DFT results

- gaseous SeMe(NHMe), name: methyl(methylamido)selenium: ωB97M-V//ωB97X-D3(BJ) (remark: not checked against measurements; the ion is at best metastable) AEA (anion consists of loosely bound fragments) -0.06 eV, vertical electron detachment energy of the weakly bound anionic fragment complex 2.14 eV
- gaseous GeH2(OMe)2, name: dimethoxygermane: CCSD(T)//ωB97X-D3(BJ) (remark: not checked against measurements; the ion is at best metastable) adiabatic electron affinity (EA_a) -0.51 eV, anion VDE 1.65 eV
- gaseous BCl2(OMe), name: dichloro(methoxy)borane: PBE0-D3(BJ)//ωB97X-D3(BJ) (remark: not checked against measurements; the ion is at best metastable) adiabatic electron affinity (EA_a) -0.21 eV, anion VDE 1.66 eV
- gaseous AuCl(PH3), name: chloro(phosphine)gold: B2GP-PLYP-D3(BJ)//ωB97X-D3(BJ) (remark: not checked against measurements; the ion may have a lower form) adiabatic electron affinity (EA_a) 0.21 eV, anion VDE 1.42 eV
- gaseous Si(OEt)2, name: diethoxosilicon: r2SCAN-D4//ωB97X-D3(BJ) (remark: not checked against measurements; more diffuse functions might bind the anion more; the ion is at best metastable) adiabatic electron affinity (EA_a) -0.02 eV, anion VDE 0.31 eV
- gaseous CH3OSi(CH3)OSi(CH3)2OCH3: ωB97M-V//ωB97X-D3(BJ) (remark: not checked against measurements) adiabatic electron affinity (EA_a) 1.38 eV
- gaseous AsH2(NMe2), name: (dimethylamino)arsine: r2SCAN-D4//ωB97X-D3(BJ) (remark: not checked against measurements; the ion is at best metastable) adiabatic electron affinity (EA_a) -0.46 eV, anion VDE 0.49 eV
- gaseous Ir(PH3), name: (phosphine)iridium: PBE0-D3(BJ)//ωB97X-D3(BJ) (remark: not checked against measurements; a ground state's spin is unsure) adiabatic electron affinity (EA_a) 0.68 eV, anion VDE 0.73 eV
- gaseous Ta(O)H2, name: dihydridooxotantalum: B2GP-PLYP-D3(BJ)//ωB97X-D3(BJ) (remark: not checked against measurements; a ground state's spin is unsure) adiabatic electron affinity (EA_a) 1.20 eV, anion VDE 1.38 eV
- gaseous C2H5, name: ethyl radical: B2GP-PLYP-D3(BJ)//ωB97X-D3(BJ) (remark: more diffuse functions might bind the anion more; the ion is at best metastable) adiabatic electron affinity (EA_a) -0.34 eV
- gaseous WO2H, name: hydridodioxotungsten: CCSD(T)//ωB97X-D3(BJ) (remark: not checked against measurements; a ground state's spin is unsure) adiabatic electron affinity (EA_a) 2.09 eV, anion VDE 2.43 eV
- gaseous Al(CH2Ph)Cl2, name: (benzyl)dichloroaluminium: r2SCAN-D4//ωB97X-D3(BJ) (remark: not checked against measurements) adiabatic electron affinity (EA_a) 1.21 eV, anion VDE 2.30 eV
- gaseous Mo(SiMe3)F5, name: pentafluoro(trimethylsilyl)molybdenum: r2SCAN-D4//ωB97X-D3(BJ) (remark: not checked against measurements; lacks the spin-orbit correction; the neutral has a lower form) AEA (anion consists of loosely bound fragments) 3.13 eV
- gaseous ZnMe(NEtMe), name: (ethylmethylamido)(methyl)zinc: ωB97M-V//ωB97X-D3(BJ) (remark: not checked against measurements; the ion is at best metastable) adiabatic electron affinity (EA_a) -0.38 eV, anion VDE 0.58 eV
- gaseous Os(OH)3, name: trihydroxoosmium: ωB97M-V//ωB97X-D3(BJ) (remark: not checked against measurements; a ground state's spin is unsure) adiabatic electron affinity (EA_a) 1.13 eV, anion VDE 1.28 eV
- gaseous CH3C(O)CHC(CH3)NH: ωB97M-V//ωB97X-D3(BJ) (remark: not checked against measurements) adiabatic electron affinity (EA_a) 2.34 eV
- gaseous SnH3(tBu), name: (tert-butyl)trihydridotin: ωB97M-V//ωB97X-D3(BJ) (remark: not checked against measurements; the ion is at best metastable) adiabatic electron affinity (EA_a) -0.43 eV, anion VDE 0.91 eV
- gaseous AlH2(NHtBu), name: (tert-butylamido)dihydridoaluminium: B2GP-PLYP-D3(BJ)//ωB97X-D3(BJ) (remark: not checked against measurements; the ion is at best metastable) adiabatic electron affinity (EA_a) -0.18 eV, anion VDE 0.54 eV
- gaseous IrCl, name: iridium monochloride: CCSD(T)//ωB97X-D3(BJ) (remark: not checked against measurements; includes a large, rough spin-orbit shift; a ground state's spin is unsure) adiabatic electron affinity (EA_a) 1.99 eV, anion VDE 2.19 eV
- gaseous PMe2(SMe), name: (methanethiolato)dimethylphosphine: r2SCAN-D4//ωB97X-D3(BJ) (remark: not checked against measurements; the ion is at best metastable) adiabatic electron affinity (EA_a) -0.34 eV, anion VDE 1.05 eV
- gaseous GaCl(NH3), name: amminechlorogallium: ωB97M-V//ωB97X-D3(BJ) (remark: not checked against measurements; the ion is at best metastable; a dipole-bound anion wouldn't show in this basis) AEA (anion consists of loosely bound fragments) -0.02 eV
- gaseous BMe3(OH2), name: aquatrimethylboron: r2SCAN-D4//ωB97X-D3(BJ) (remark: not checked against measurements; the ion is at best metastable; a dipole-bound anion wouldn't show in this basis) AEA (anion consists of loosely bound fragments) -0.41 eV
- gaseous c-C5F8, name: octafluorocyclopentene: PBE0-D3(BJ)//ωB97X-D3(BJ) (remark: this method's mean absolute error is over its lab check's limit) adiabatic electron affinity (EA_a) 0.87 eV
- gaseous ZnEt2(NH3), name: amminediethylzinc: r2SCAN-D4//ωB97X-D3(BJ) (remark: not checked against measurements; more diffuse functions might bind the anion more; the ion is at best metastable; a dipole-bound anion wouldn't show in this basis) AEA (anion consists of loosely bound fragments) -0.45 eV
- gaseous GaH(NH3), name: amminehydridogallium: CCSD(T)//ωB97X-D3(BJ) (remark: not checked against measurements; the ion is at best metastable; a dipole-bound anion wouldn't show in this basis) AEA (anion consists of loosely bound fragments) -0.06 eV
- gaseous Ru(MeCp), name: (methylcyclopentadienyl)ruthenium: B2GP-PLYP-D3(BJ)//ωB97X-D3(BJ) (remark: not checked against measurements; a ground state's spin is unsure) adiabatic electron affinity (EA_a) 0.50 eV, anion VDE 0.48 eV
- gaseous Co(CO)(CNMe), name: carbonyl(methyl isocyanide)cobalt: ωB97M-V//ωB97X-D3(BJ) (remark: not checked against measurements; a ground state's spin is unsure; spin-contaminated) adiabatic electron affinity (EA_a) 0.49 eV
- gaseous ZnEt(SiMe3), name: ethyl(trimethylsilyl)zinc: B2GP-PLYP-D3(BJ)//ωB97X-D3(BJ) (remark: not checked against measurements; the ion is at best metastable) adiabatic electron affinity (EA_a) -0.26 eV, anion VDE 0.31 eV
- gaseous ZnMe(OMe), name: methoxo(methyl)zinc: r2SCAN-D4//ωB97X-D3(BJ) (remark: not checked against measurements; the ion is at best metastable) adiabatic electron affinity (EA_a) -0.04 eV, anion VDE 0.77 eV
- gaseous GaCl2(OMe2), name: dichloro(dimethyl ether)gallium: ωB97M-V//ωB97X-D3(BJ) (remark: not checked against measurements) AEA (anion consists of loosely bound fragments) 2.66 eV
- gaseous SiH(NHMe), name: hydrido(methylamido)silicon: CCSD(T)//ωB97X-D3(BJ) (remark: not checked against measurements; more diffuse functions might bind the anion more; the ion is at best metastable) adiabatic electron affinity (EA_a) -0.03 eV, anion VDE 0.18 eV
- gaseous Zr(NMe2)2(OH)2, name: bis(dimethylamido)dihydroxozirconium: r2SCAN-D4//ωB97X-D3(BJ) (remark: not checked against measurements; the ion is at best metastable) adiabatic electron affinity (EA_a) -0.38 eV, anion VDE 0.63 eV